DFT results

r2SCAN+rVV10 gives Cs2MgCl4 (Pnma) an electron mass (along c) of 0.41 m_e, an electron mass (along b) of 0.42 m_e and an electron mass (along a) of 0.44 m_e.
r2SCAN+rVV10 predicts that Rb4Sm3BiSe8 (R-3m) has an electron mass (in the ab plane) of 0.64 m_e and an electron mass (along c) of 0.78 m_e.
r2SCAN meta-GGA predicts that Ac2CuAlO6 (P4/mmm) has an electron mass (in the ab plane) of 3.6 m_e and an electron mass (along c) of 0.93 m_e.
r2SCAN meta-GGA predicts that RbNaSiF6 (P312) has an electron mass (in the ab plane) of 0.62 m_e and an electron mass (along c) of 0.64 m_e.
r2SCAN meta-GGA gives CaNb2N4 (Cmcm) an electron mass (along a) of 0.39 m_e, an electron mass (along c) of 0.84 m_e and an electron mass (along b) of 0.90 m_e.
r2SCAN+rVV10 predicts that BaHfCl6 (C2/c) has an electron mass (at 2° from c) of 1.8 m_e, an electron mass (along b) of 3.3 m_e and an electron mass (at 2° from the normal to the bc plane) of 48 m_e.
r2SCAN+rVV10 gives ordered Cd0.75Zn0.25Cl2 (R-3m) an electron mass (in the ab plane) of 0.37 m_e and an electron mass (along c) of 0.43 m_e.
r2SCAN meta-GGA gives Cd3O2F2 (P21/c) an electron mass (at 2° from a) of 0.25 m_e, an electron mass (along b) of 0.29 m_e and an electron mass (at 2° from the normal to the ab plane) of 0.32 m_e.